| Crystal | System | Theory | Remark | Internuclear distance of the carbon-hydrogen bond [Å] | Bond distance R(C–C) [Å] | Internuclear distance of the carbon-zirconium bond [Å] | Vertical position with respect to the top non-H surface atom prior to adsorption [Å] |
|---|---|---|---|---|---|---|---|
| α-cristobalite SiO2(101) with 4.9 single silanols per nm² | C atom (in C7H13N2Zr; bonded to H, 2 C and Zr; one of 5 alike) of the adsorbed product of the step O-Zr(C5H5)(NMe2)2* + NH3 → O-Zr(C5H5)(NH2)(NMe2)* + HNMe2 (earlier: ZrCp(NMe2)3 binds at O-H and loses NMe2 as HNMe2), coverage 0.61 per nm² | r2SCAN+rVV10 | the product may have lower forms | 1.08 | 1.42 | 2.50 | 3.0 |